- NiF2(110), reaction Ni* + 2 F* + Sn(acac)2(g) → Ni vacancy + NiF(acac)(g) + SnF(acac)(g) at a top Ni atom (originally bonded to 5 F), 1.20 nm² cell: r2SCAN+rVV10 (remark: this method missed its lab check on which materials etch) overall reaction energy per removed atom 4.58 eV
- tetragonal GeSi3 in P-4m2, Ba_Ge defect, ordered alloy: DD-RSH-CAM (remark: this method missed its lab check on levels) PL band width W(300 K) for hole capture by the -1 state 0.16 eV
- splitting of surface-bound CH3OH into surface-bound CH3O and one H adatom on Mo(110) with C6H5C2H5 preadsorbed at an areal density of 1.7 nm⁻², 1.75 nm² cell, PhEt: ethylbenzene: RPBE//rev-vdW-DF2 (remark: the search may have missed a lower arrangement of the layer; the reactant is unbound in this method, so this means little) activation energy (E_a) relative to the adsorbed reactant state 0.33 eV
- monoclinic HfO2, Ru_i defect, total spin moment of 0 μB in the 0 charge state and 1 μB in the -1 charge state, with a metastable structure in the 0 charge state: HISS (remark: one charge is never the lowest (negative U)) mass-weighted displacement ΔQ between charge states 0 and -1 4.38 amu^½ Å, largest atomic displacement between the 0 and -1 charge states 0.53 Å
- an isolated pair of neutral Be and O atoms, lowest electronic state found, head-on collision, by centre-of-mass energy: scalar-relativistic MP2 (remark: not checked against measurements) turning-point distance for a collision energy of 1 eV 0.983 Å, turning-point distance for a collision energy of 3 eV 0.948 Å, turning-point distance for a collision energy of 10 eV 0.862 Å, turning-point distance for a collision energy of 30 eV 0.728 Å, turning-point distance for a collision energy of 100 eV 0.500 Å, turning-point distance for a collision energy of 300 eV 0.3169 Å
- the gas-phase reaction Sb(iPr)Cl2 → SbCl2 + iPr: a collision-limit estimate on ωB97M(2)//PBE0-D3(BJ) (remark: not checked against measurements) log10 of an upper bound on the high-pressure rate constant in s⁻¹ at 200 °C -6.2, log10 of an upper bound on the high-pressure rate constant in s⁻¹ at 300 °C -1.7, log10 of an upper bound on the high-pressure rate constant in s⁻¹ at 400 °C 1.4
- N_O defect in a-In-Ga-Zn-O with a cation ratio of In:Ga:Zn = 2:3:1, O site originally coordinated by two Ga at 1.85 and 2.02 Å and one In at 2.09 Å: HISS (remark: a learned potential made the glass; not checked against measurements, and a related check on crystals missed; a single hole may be bound too weakly; one site in one model; includes a lasting rearrangement of the glass) (0/1−) acceptor level below the conduction band 0.99 eV, (0/1−) acceptor level above the valence band 2.64 eV
- glassy Si2N2O, reaction Si-N + NH3 → Si-NH2 + H-N of one molecule with one Si-N bond, for a single 1.76 Å bond selected for its low transition-state energy, attacked Si coordinated by 2 O and 2 N, leaving N by 3 Si at 116° and 130° to that bond: r2SCAN+rVV10 (remark: this method missed its lab check on reaction energies; a learned potential made the glass) change in Gibbs free energy on reaction at 1 bar per gaseous species and 25 °C -0.17 eV, change in Gibbs free energy on reaction at 1 bar per gaseous species and 400 °C 0.46 eV, change in Gibbs free energy on reaction at 1 bar per gaseous species and 900 °C 1.25 eV
- gas-phase dissociative ionization e⁻ + SnH(NMe2) → Sn(NMe2)⁺ + H + 2 e⁻: ωB97M-V//ωB97X-D3(BJ) (remark: not checked against measurements) 0 K thermochemical limit for the reaction 9.04 eV
- ZrF3(AsH3) + F channel of gas-phase ZrF4(AsH3) dissociation: ωB97M-V//ωB97X-D3(BJ) (remark: not checked against measurements) bond cleavage energy at 0 K 6.74 eV
- second intermediate in the aqueous cleavage of the B-O bond of B(OH)2-OSi(OH)3 (a cluster model of borosilicate glass) by HF with H3PO4, 3 further explicit waters, etchant at 1 mol/L, its parts already together, associative path; at this point: adduct: ωB97M-V/SMD//B3LYP-D4 Wiberg bond order between the central B and the leaving O 0.54, IAO charge on the central B atom 0.97 e, net atomic charge of the leaving O from IAO population analysis -0.79 e, new-bond B–F Wiberg index 0.74
- hcp Sr, crystal structure from r2SCAN: HSE06 resistivity–mean free path product for transport along a, constant-λ approximation 35.5 ×10⁻¹⁶ Ω m², product of bulk resistivity and electron mean free path for current along c, with constant mean free path 19.6 ×10⁻¹⁶ Ω m², ρλ product (constant mean free path, from the direction-averaged conductivity) 27.9 ×10⁻¹⁶ Ω m²
- diamond cubic Si in Fd-3m, B on Si's site next to interstitial Cu, charge 0: r²SCAN (remark: such values missed their lab check; one k-point can split like atoms by about 0.3 eV; the frozen core may make Si's shifts 10 to 20% too large) initial-state E_B(defective) − E_B(pristine) for Si 2p, averaged over 3 atoms 2.1 Å from the defect center 0.22 eV, initial-state ΔE_B(Si 2p), defective minus perfect crystal, for a single atom 3.1 Å from the defect centre (lower signed value of 2 site types there) 0.06 eV, initial-state Si 2p core-level binding energy shift relative to the pristine crystal, averaged over 3 atoms at 3.1 Å from the defect center (higher value of 2 inequivalent site types at that distance) 0.20 eV, initial-state E_B(defective) − E_B(pristine) for Si 2p, averaged over 3 atoms 3.7 Å from the defect center 0.14 eV, initial-state Si 2p BE shift vs. pristine bulk (one atom, 3.9 Å from defect center) -0.02 eV, initial-state E_B(defective) − E_B(pristine) for Si 2p, averaged over 3 atoms 4.6 Å from the defect center -0.08 eV
- 4H-SiC, N_i–C_i center, 4H polytype, charge +1, Cs symmetry, local vibrational mode: the 4th highest of 5, mainly a stretch of Si-C: r²SCAN (remark: may lie within the host's longitudinal optical band) ω_harm 976 cm⁻¹, harmonic frequency with ¹³C substituted for ¹²C at the defect C atom 970 cm⁻¹
- a-In-Ga-O (cation ratio In:Ga = 3:1), O atom (bonded to 2 In and 1 Ga; 3.29 Å from the defect) at an O vacancy (charge 0; the missing O was bonded to 1 In and 2 Ga; nearest metals Ga at 2.0 Å, In at 2.0 Å, Ga at 2.7 Å, Ga at 3.2 Å and In at 3.5 Å): r²SCAN (remark: such values missed their lab check; a learned potential made the glass) C_Q (e²qQ/h) of ¹⁷O 6.18 MHz, asymmetry η_Q of the quadrupole coupling tensor 0.28
- low quartz (SiO2), F_O–Al_Si center, charge -1, spin 1/2, about C1 symmetry, nucleus: O with 2 Si at 1.60 to 1.63 Å, 1.63 Å from the atom with the most spin: HSE06 (remark: this charge is never the stable one) local p-channel spin population (PAW-sphere projection) 0.021 electrons
- CH3 adsorbed on bare Cu(111), coverage 1.14 per nm², intact: RPBE (remark: the same calculation in r2SCAN+rVV10 missed its lab check) adsorbate binding energy E_b (more negative = stronger binding) -1.10 eV
- the aqueous cleavage of the Si-H bond of SiH-H on an edge of a ten-atom cage cut from silicon and capped with H, as on a (100) face (a cluster model of silicon) by water, 3 further explicit waters, in pure water, direct path with no adduct: LC-ωPBE-D3(BJ)/SMD//B3LYP-D4 (remark: this method missed its lab check; the change with temperature is unreliable) log10 of the Eyring rate constant per bond (s⁻¹) in pure water at 80 °C -8.4, log10 of the Eyring rate constant per bond (s⁻¹) in pure water at 160 °C -6.2
- gas-phase silylation MoH2Cp2 + SiH4 → MoH2(SiH3)Cp + CpH: ωB97X-D3(BJ) change in entropy from reactants to products at 298 K and 1 bar 72.4 J/(mol K), vibrational zero-point term in Δ_rH -5.0 kJ/mol
- aqueous cleavage of the Si-O bond of Si(OH)2-O in the ring Si(OH)2O(Si(OH)2O) (a cluster model of strained SiO2) by OH⁻, 1 M etchant, 3 more waters treated explicitly, associative channel, distinct from the lowest-lying path found: PBE0-D3(BJ)/SMD//B3LYP-D4 (remark: this method missed its lab check) effective activation Gibbs energy at 25 °C (maximum rise above the lowest preceding minimum, reactants included) 41.2 kJ/mol
- isolated system of one neutral palladium atom and one neutral hafnium atom, lowest state identified, spin-unrestricted SCF: scalar-relativistic MP2 (remark: unlike r2SCAN's) 2M_S at R = 1.4 Å 0.00, 2M_S at R = 1.5 Å 0.00, 2M_S at R = 1.6 Å 0.00, 2M_S at R = 1.8 Å 0.00, 2M_S at R = 2 Å 0.00, 2M_S at R = 2.2 Å 0.00
- β-Si3N4(0001) surface terminated with 6.0 NH2 and 6.0 NH per nm², band of the Mo-N stretch of NH2 bonded to Mo (one mode per cell) at the reacting site after the step N-MoF5* + NH3 → N-MoF4(NH2)* + HF (earlier: MoF6 binds at N-H and loses F as HF; one surface proton had also moved), cell area 1.5 nm²: rev-vdW-DF2 (remark: not checked against measurements; the product may have lower forms; less sure, as it couples to atoms that were held) out-of-plane IR intensity per cell 56 km/mol
- GaN:Ca,Zr (8.33 and 8.33 cat%, respectively), layered hexagonal structure with the layers fixed flat, 0 GPa, Ga40Ca4Zr4N48 quasirandom supercell, single configuration: HSE06 on r2SCAN+rVV10 geometries (remark: not checked against measurements) VBM position with the wurtzite VBM as zero, anion-aligned 0.49 eV, ΔE_c relative to wurtzite (anion-aligned) -0.06 eV
- F on O's site in amorphous InGaZnO4 of low density (5.24 g/cm³), at an O site originally bonded to Ga at 1.82 Å, Ga at 1.89 Å, Zn at 2.03 Å, Fermi level at the conduction band minimum, against ½F2 and ½O2: HISS (remark: a learned potential made the glass; not checked against measurements; one site in one model; includes a lasting rearrangement of the glass) defect formation energy, q = -1 0.24 eV